DFT results

DFT (PBE) run on CrTiC₂ in R-3m finished: density of states within about 0.2 eV of the Fermi level = 0.468 states/eV per atom, mean Fermi velocity = 2.944 10⁵ m/s
MACE-MPA-0 (machine-learned potential) run on Ni₅CoFeMn in P4/mmm, neutral Ni vacancy (V_Ni) (next to 2 Co, 2 Fe, 2 Mn and 6 Ni), 32-atom cell, from the pure elements finished: defect formation energy = 1.82 eV
revPBE run on L12 Fe3Pt in Pm-3m, (111) surface, 8.5 Å film finished: work function = 4.59 eV
DFT-LDA run on BiLiSeTe in Pmn2₁ (remark: doubtful: it includes the strain energy of another functional's geometry) finished: energy of formation = -0.54 eV/atom
DFT (PBEsol) run on ordered Mg₀.₂₅Zn₀.₇₅S₀.₇₅Se₀.₂₅ in R3m, neutral Zn vacancy (V_Zn) (next to 3 S and 1 Se), 32-atom cell (remark: doubtful) finished: net spin moment of the cell = 0.143 μB, largest spin moment on one atom = 0.033 μB
rev-vdW-DF2 run on Sc2Ge2Te5 in P-3m1, S substituting for Te (next to 6 Ge), 1 in 20 (remark: doubtful: the reference from which the result counts may be unsound) finished: substitution energy = -0.31 eV
DFT (PBEsol) run on MoW₂Si₆ in C222 finished: lattice constant a = 4.572 Å, lattice constant b = 7.927 Å, lattice constant c = 6.588 Å, density = 8.793 g/cm³, mean distance to the nearest neighbour = 2.553 Å, shortest distance between two atoms = 2.547 Å
DFT (PBE) run on ordered AgAl₀.₅In₀.₅Te₂ in C2 finished: volume = 33.2 Å³/atom